DFT results

We ran r2SCAN meta-GGA on LiBa2TcO6 (space group Fm-3m) and found that its total magnetic moment per atom is 0.0 μB per atom.
We ran r2SCAN+rVV10 on the (010) surface of Sr2HfS4 (space group P21/c) (remark: perhaps lowered by a distortion) and found that its surface energy σ is 0.6 J/m2.
When Rb2MgBr4 (space group I4/mmm) is calculated with r2SCAN+rVV10, the total magnetic moment per atom is 0.0 μB per atom.
When orthorhombic Ti2NiB3 (space group Pmmm) is calculated with derived from the RPA on formation and cohesion (on r2SCAN's orbitals), the gravimetric heat of formation (RPA, exothermic positive) is 2.683 kJ/g.
We ran PBEsol+DMFT at 600 K with U = 6.2 eV and a fixed double counting on rhombohedral Fe5Co3Ni2 (space group R-3m) (u: 6.2, double counting: fixed, bands: pbesol, kelvin: 600) and found that its share of the density of states projected onto magnetic ions at the poorer gap edge in dynamical mean-field theory (0 if there is no gap or a wide band sets it) is 0.00 %.
We ran r2SCAN meta-GGA on tetragonal HfAl3Si (space group P-4m2) (spin polarization neglected) and found that its cell volume per atom is 17 Å³/atom.
When monoclinic Ba2VO4 (space group P2_1/c) is calculated with r2SCAN+U (remark: not an altermagnet), the degree of spin polarisation of a current flowing in the best direction is 0.00 %, the largest altermagnetic band splitting is 0.00 eV and the average altermagnetic (AM) splitting of opposite-spin bands is 0.000 eV.
When Y2Cu2O5 (space group Pna21) is calculated with r2SCAN+U (remark: the magnetic order is undecided), the largest local moment is 0.67 μ_B, the saturation magnetization is 0.00 T and the energy advantage of parallel spin alignment over the best alternative arrangement is 0.0 meV per magnetic atom.
When triclinic BaBiSnF7 (space group P-1) is calculated with r2SCAN meta-GGA, the cell volume per atom is 17 Å³/atom.
When monoclinic BaIn2BiSb (space group P2_1/m) is calculated with r2SCAN+rVV10, the shear modulus is 19 GPa and the E-modulus is 47 GPa.
We ran r2SCAN+rVV10 on monoclinic P8O17 (space group P2_1/m) and found that its cell volume per atom is 12 Å³/atom.
When orthorhombic ZrO(CO3) (space group Pbcm) is calculated with r2SCAN+rVV10, the formation energy from the elements is -2.5 eV atom⁻¹.
When orthorhombic MgNiAl2 (space group Cmcm) is calculated with the learned potential PET-OMATPES, at its own relaxed structure and not DFT's, the MLIP-relaxed volume is 15.48 Å³/atom, the formation energy ΔE_f with structures relaxed and evaluated by a machine-learned interatomic potential is -0.363 eV atom⁻¹ and the ΔE_MLIP vs. competing phases (all phases MLIP-relaxed) is 43 meV per atom.
When monoclinic CoRh3O6 (space group C2/m) is calculated with r2SCAN+U, the ρ is 6.67 g/cc, the energy above the lowest-energy combination of other phases is 151 meV per atom and the electronic density of states at the Fermi level N(E_F) is 0.27 per eV per atom.
When orthorhombic NbFeNiAs (space group Cmcm) is calculated with r2SCAN+rVV10, the ρ is 8.27 g/cc, the energy above the lowest-energy combination of other phases is 20 meV per atom, the E_coh is 5.36 eV atom⁻¹ and the electronic density of states at the Fermi level N(E_F) is 0.37 per eV per atom.
When monoclinic Ti2Mo3Al5 (space group Cm) is calculated with r2SCAN meta-GGA, the total magnetic moment per atom is 0.0 μB per atom.